Computed values

formula; space group; system; functional; result
tetragonal ThPt₂Ge₂ (001); P4/nmm, No. 129; outermost layer Pt, subsurface 2 Ge and, on the other side, outermost layer Th, subsurface Ge; r²SCAN; "mean surface energy 1.74 J/m²; mean tensile surface stress averaged over directions 0.3 N/m"
monoclinic LaCuMgS₃ (101); P2₁/m, No. 11; outermost layer S, subsurface Mg, from the bulk band edges; r²SCAN; electron affinity 4.10 eV